HISS + transition-state theory with r2SCAN prefactors gives an O vacancy in amorphous InGaZnO4 (168-atom sample no. 8) (remark: a learned potential made the glass; not checked against measurements; corrected for the glass's own relaxation; a lower path may be missing) a log10 of the defect's diffusivity in cm²/s (at 100 °C, Fermi level at the conduction band minimum, with trapping at charge 0) of -30.6, a log10 of the defect's diffusivity in cm²/s (at 200 °C, Fermi level at the conduction band minimum, with trapping at charge 0) of -24.1, a log10 of the defect's diffusivity in cm²/s (at 300 °C, Fermi level at the conduction band minimum, with trapping at charge 0) of -19.9 and a log10 of the defect's diffusivity in cm²/s (at 400 °C, Fermi level at the conduction band minimum, with trapping at charge 0) of -17.0.